Calculated properties

Q: What does HSE06 give for RuAl in No. 131?
A: The electronic density of states near the Fermi level (within about 0.2 eV) is 0.512 states/eV per atom.